Calculated properties

When tellurium incorporated on the oxygen sublattice in zinc monoxide (charge +1, spin 1/2, about C1 symmetry, nucleus: Zn with 3 O at 1.94 to 1.95 Å and 1 Te at 2.64 Å, 2.64 Å from the atom with the most spin) is calculated with HSE06, the quadrupole coupling eQVzz/h of ⁶⁷Zn is 37.0 MHz, the field-gradient asymmetry η is 0.15, the net spin on the atom (in its Voronoi cell) is 0.063 electrons, the net s spin on the atom (in its PAW sphere) is -0.008 electrons, the net p spin on the atom (in its PAW sphere) is 0.006 electrons and the net d spin on the atom (in its PAW sphere) is 0.033 electrons.